## K$_2$HgO$_2$(001) with a TiO$_2$(112) [I4$_1$/amd] overlayer, lattice match 2
r2SCAN+rVV10 results
work of separation: 0.396 J/m2
minimum atom–atom distance between film and substrate: 2.73 Å
interface dipole (ID): 2.21 eV